Calculated properties

Compound; Symmetry; Case; Functional; Remark; Result; experiment
K4Pd2Te3Se; Cm, no. 8; -; r2SCAN; doubtful; directionally averaged hole effective mass (harmonic mean) 0.572 m₀; -
Ti3Co2Cu; P4/mmm; -3% biaxial strain in the (001) plane; r2SCAN; -; total magnetic moment per atom 0.17 μB/atom; -
Nb2O5 (niobium oxide); Fdd2, no. 43; -; DD-r2SCANH; -; calculated E_gap 7.77 eV; Nb2O5 (phase not stated): band gap 3.4 eV (approximate)
Ga3Al5As4Bi4; R3m, no. 160; -; PBEsol; -; "second-order elastic constant C44 24.52 GPa; ν (Hill average) 0.269; aggregate compressional wave velocity VP 4.021 km s⁻¹; transverse wave speed cT in a polycrystalline solid 2.260 km s⁻¹; Debye temperature (elastic) 249.1 K"; -
Cd3Zn2Se4Te; Cm; at 6 GPa; HSE06; -; "cell parameter a 21.43 Å; b-axis length 4.137 Å; unit cell dimension c 5.900 Å; ρ 6.013 g/cm³; avg. NN distance rNN 2.473 Å; minimum first-shell distance around Se 2.400 Å"; -
Cd2Ta2O7; Fd-3m; -; r2SCAN+D3(BJ)-ATM; -; static dielectric constant κ 107.0; -
InGa5PBi5; P3m1, no. 156; -; PBEsol; -; volume per atom 30.6 Å³ per atom; -
Ba6Bi2SbBr3; C2/m, no. 12; -; r2SCAN; -; volume per atom 43.4 Å³ per atom; -
Ca2Pd2CoNiP4; C222; -; HSE06; -; volume per atom 15.7 Å³ per atom; -
intermetallic Sc6AlSn; P4/mmm, no. 123; -; optB88-vdW; -; N(E) within ~0.2 eV of EF 1.702 states/eV per atom; -
intermetallic Sc6Li2CdGa3; Immm, no. 71; -; PBEsol; -; volume per atom 19.0 Å³ per atom; -
GaAlN2 (gallium aluminum nitride); P3m1, no. 156; at 3 GPa; GLLB-SC; -; directionally averaged hole effective mass (harmonic mean) 0.959 m₀; -
MnPd5P (manganese palladium phosphide); P4/mmm, no. 123; -; HSE06; -; volume per atom 15.0 Å³ per atom; -
intermetallic In2Mg; I4/mcm, no. 140; -; HSE06; -; volume per atom 25.3 Å³ per atom; -
TiZr3Nb2N6; P-6m2; -; PET-MAD-S 1.6 (machine-learned potential); -; "polycrystalline shear modulus in the Voigt-Reuss-Hill approximation 176.8 GPa; Young's modulus E in the Hill approximation 426.4 GPa; second-order elastic constant C11 487.2 GPa; second-order elastic constant C12 130.1 GPa; second-order elastic constant C13 94.06 GPa; second-order elastic constant C33 563.8 GPa"; -
Ti2NbWN2 (titanium niobium tungsten nitride); P4mm, no. 99; -; PET-MAD-S 1.6 (machine-learned potential); -; lowest q = 0 optical phonon frequency ν_opt (minus sign if imaginary) 84.93 cm-1; -